Simulation summary

alpha-quartz germanium dioxide, N_{O}-Hf_{Ge} pair, most stable configuration of each charge state
functional: HSE06 hybrid DFT
remark: the pair may not be bound; not checked against measurements
(+/0) donor level above the valence band: 2.14 eV
rate of change with pressure of ET − EV for the (+1/0) level: 55 meV/GPa
pressure coefficient of the energy separation from the (+1/0) level up to the CBM: 1 meV/GPa

non-crystalline In–Ga–Zn oxide with [In]:[Ga]:[Zn] = 2:1:2, In atom (with a share of the trapped electrons; neighbours O at 2.10, 2.13, 2.21 and 2.36 Å; nearest metal In at 2.86 Å; 2.94 Å from the defect) at interstitial H (charge -1; as a hydroxyl; nearest metals In at 2.6 Å, Zn at 2.6 Å, Zn at 2.6 Å, In at 2.7 Å and In at 2.8 Å)
functional: r2SCAN ΔSCF
remark: not checked against measurements; a learned potential made the glass; it may ionize in a larger cell; metals trap two of the electrons, and in HSE06 such forms are almost never as stable as charge +1; without the cell's charged background, about 0.2 eV higher per unit of positive charge
XPS chemical shift ΔEb of the In 3d level relative to its mean in the defect-free film: -0.45 eV

bare β-Si3N4(10-10), surface Si atom (bonded to 4 N; 0.6 Å below the adsorbate-free surface's top heavy atom) beside intact adsorbed aniline, coverage 0.76 per nm²
functional: r2SCAN ΔSCF on r2SCAN+rVV10 geometries
remark: its lab check passed, but had no case like this; at best metastable, as a reacted form is lower; a bond of the surface opens
Si 2p3/2 binding energy (referenced to the vacuum level of the adsorbate-free surface, calibrated to one measured line): 108.40 eV
Si 2p3/2 binding energy shift relative to the substrate peak: 1.01 eV
initial-state contribution to the Si 2p3/2 core-level shift relative to the substrate peak: 1.12 eV
final-state relaxation term in BE(Si 2p3/2) − BE(substrate Si 2p3/2): -0.11 eV

amorphous In-Zn-O with In:Zn = 1:5, Zn atom (bonded to 4 O; 3.69 Å from the defect) at an O vacancy holding one H (charge +1; as H on metal; the missing O was bonded to 4 Zn; nearest metals Zn at 1.9 Å, Zn at 2.0 Å, Zn at 2.0 Å, Zn at 2.6 Å and In at 3.0 Å)
functional: LAK on r2SCAN geometries
remark: such values missed their lab check; a learned potential made the glass
C_Q (e²qQ/h) of ⁶⁷Zn: -38.4 MHz